First-principles data

When Pd4Ca4Ge3 (No. 15) is calculated with DFT-r2SCAN, the g(EF) is 0.37 per eV per atom.
We ran DFT-r2SCAN on IrY6Ge2 (No. 189) and found that its g(EF) is 0.58 per eV per atom.
When Y2FeCo3 (P63/mmc) is calculated with DFT-r2SCAN, the g(EF) is 0.84 per eV per atom.
We ran DFT-r2SCAN on ZnIr3Y2Si4 (No. 115) and found that its g(EF) is 0.45 per eV per atom.
We ran DFT-r2SCAN on Ir2Mo (No. 63) and found that its g(EF) is 0.65 per eV per atom.
When LaAu2Bi (P63/mmc) is calculated with r2SCAN+rVV10, the g(EF) is 0.24 per eV per atom.
When Sn2Ag2ScY (No. 156) is calculated with DFT-r2SCAN, the g(EF) is 0.15 per eV per atom.
We ran DFT-r2SCAN on InTa4S8 (P63/mmc) and found that its g(EF) is 0.39 per eV per atom.
We ran DFT-r2SCAN on ZnNi4B (No. 71) and found that its g(EF) is 0.50 per eV per atom.
When Ga4RhFeY2 (No. 38) is calculated with DFT-r2SCAN, the g(EF) is 0.43 per eV per atom.
We ran r2SCAN+rVV10 on ZnCa2Sb (No. 38) and found that its g(EF) is 0.24 per eV per atom.
When MnTi2 (No. 139) is calculated with DFT-r2SCAN, the g(EF) is 0.68 per eV per atom.
We ran r2SCAN+rVV10 on HfCu3Te4 (No. 215) and found that its g(EF) is 0.68 per eV per atom.
We ran DFT-r2SCAN on Zr2Ru5AlB2 (P4/mbm) and found that its g(EF) is 0.54 per eV per atom.
We ran DFT-r2SCAN on Rh4Mo (No. 87) and found that its g(EF) is 1.12 per eV per atom.
When Mg2Tl (P-62m) is calculated with DFT-r2SCAN, the g(EF) is 0.34 per eV per atom.
When NbNi9Ga2 (P4/mmm) is calculated with DFT-r2SCAN, the g(EF) is 0.49 per eV per atom.
When Ga9Pt3Y2 (No. 15) is calculated with DFT-r2SCAN, the g(EF) is 0.44 per eV per atom.
We ran DFT-r2SCAN on GaMnSc (No. 194) and found that its g(EF) is 0.65 per eV per atom.
When Tl2AgF6 (P42/mnm) is calculated with DFT-r2SCAN, the g(EF) is 0.14 per eV per atom.
We ran DFT-r2SCAN on MoNbB2 (No. 26) and found that its g(EF) is 0.43 per eV per atom.
When VNb3 (No. 225) is calculated with DFT-r2SCAN, the g(EF) is 0.90 per eV per atom.
When Zr2GaSi (P21/m) is calculated with DFT-r2SCAN, the g(EF) is 0.40 per eV per atom.
We ran DFT-r2SCAN on Zn3Pt2RhZrY2 (No. 38) and found that its g(EF) is 0.61 per eV per atom.
When Ni4SrSb12 (No. 204) is calculated with DFT-r2SCAN, the g(EF) is 0.66 per eV per atom.
When AuYCaSi3 (No. 69) is calculated with DFT-r2SCAN, the g(EF) is 0.38 per eV per atom.
We ran DFT-r2SCAN on Ga2Au8Cu (No. 12) and found that its g(EF) is 0.26 per eV per atom.
We ran DFT-r2SCAN on Al2Pt9Hf (No. 123) and found that its g(EF) is 0.53 per eV per atom.
When Ni4NbMg (No. 216) is calculated with DFT-r2SCAN, the g(EF) is 0.81 per eV per atom.
We ran DFT-r2SCAN on Co2SrSi2 (No. 63) and found that its g(EF) is 0.087 per eV per atom.
When SnLa3 (No. 221) is calculated with DFT-r2SCAN, the g(EF) is 1.25 per eV per atom.
When Co5MgSc12 (No. 71) is calculated with DFT-r2SCAN, the g(EF) is 0.82 per eV per atom.